## In4NPAs2 in P-42m
r2SCAN+D3(BJ) results
density of states within about 0.2 eV of the Fermi level: 0.069 states/eV per atom

## Al2In2P3As in No. 160, biaxial ε_∥ = +1.5%, (0001) plane
optB86b-vdW results
energy relative to the unstrained cell: 4.711 meV/atom
mean in-plane stress, positive in tension: 2.086 GPa

## HfTi3Si2C6 in P3m1
vdW-DF results
computed smallest direct gap: 0.974 eV

## CdRhPdZn in F-43m
DFT-LDA results
remark: without LO-TO splitting
top optical phonon: 212 cm⁻¹

## Cu4TiTe4 in I-42m
BEEF-vdW results
volume: 25.0 Å³ per atom

## RhLiTe2 in No. 164
r2SCAN meta-GGA results
density: 6.921 g/cm³
mean distance to the nearest neighbour: 2.753 Å
lattice constant a: 4.085 Å
mean distance from the Li site to its 8 nearest neighbours: 2.948 Å

## GaV3O8 in No. 8, [010] axis strained by -3.6%, remaining dimensions unchanged
r2SCAN+D3(BJ) results
largest spin moment on one atom: 0.732 μB
energy relative to the unstrained cell: 16.80 meV/atom
uniaxial stress, positive in tension: -14.05 GPa

## Bi3InAg4Sb4 in No. 6, fixed Ag4InSn3Sb4 cell
PET-OMat-S (machine-learned potential) results
remark: without LO-TO splitting
top optical phonon: 149 cm⁻¹

## LiRbCsSb in No. 11
r2SCAN meta-GGA results
volume: 41.4 Å³ per atom

## MoCa2O5 in No. 5, at 6 gigapascals
DD-PBE0 results
computed smallest direct gap: 5.698 eV

## WMoO5 in No. 38
HSE06 hybrid DFT results
density of states within about 0.2 eV of the Fermi level: 0.232 states/eV per atom
shear modulus (Hill average): 96.42 GPa
Young's modulus (Hill average): 255.8 GPa
Poisson's ratio (Hill average): 0.327
longitudinal speed of sound in a polycrystal: 7.538 km/s
transverse speed of sound in a polycrystal: 3.824 km/s

## Al2In3PAs4 in No. 160
GFN1-xTB (tight binding) results
volume: 24.6 Å³ per atom